First-principles data

* NiZnAs (F-43m): r²SCAN+rVV10 formation energy -0.26 eV/atom
* MgCuAs (P4/nmm), type: half-Heusler: the RPA on a second structure type (on r²SCAN's orbitals) relative energy of the half-Heusler form by the RPA 44 meV per atom
* Pd3RhSe4 (P2/m), (1 0 0) surface plane: r²SCAN surface energy 0.47 J/m2
* SrZrSi (Cmcm): r²SCAN volume 28.6 Å³/atom
* FeZrO4 (P-1): r²SCAN+U formation energy -2.54 eV/atom
* CoPb (P-3): r²SCAN volume 21.9 Å³/atom
* Hg3Bi2P4 (P31m): r²SCAN+rVV10 volume 25.9 Å³/atom
* Zn2Ru2O5 (P1): r²SCAN (remark: the magnetic order is undecided) net magnetic moment 0.01 μB/atom